Computed values

With r2SCAN+rVV10, we obtain for a free-standing (111) film of 5 cation layers cut from non-polar orthorhombic (Pbcn) HfO2 (indexed on a 4.9 × 5.7 × 5.2 Å cell, with 1 HF taken up on each face per 48 Å² cell) (remark: not checked against measurements) an effective coordination number (ECN) in cation layer 1 from the surface, top and bottom averaged of 5.2, an effective coordination number (ECN) in cation layer 2 from the surface, top and bottom averaged of 5.9 and an effective coordination number (ECN) in cation layer 3 from the surface, top and bottom averaged of 5.9.
Calculations on a free-standing (100) film of 8 cation layers cut from polar orthorhombic (Pca21) ZrO2 (polar axis c, with 2 H2O taken up on each face per 26 Å² cell) with r2SCAN+rVV10 (remark: not checked against measurements) yield an effective coordination number (ECN) in cation layer 1 from the surface, top and bottom averaged of 6.5, an effective coordination number (ECN) in cation layer 2 from the surface, top and bottom averaged of 6.6, an effective coordination number (ECN) in cation layer 3 from the surface, top and bottom averaged of 6.7 and an effective coordination number (ECN) in cation layer 4 from the surface, top and bottom averaged of 6.7.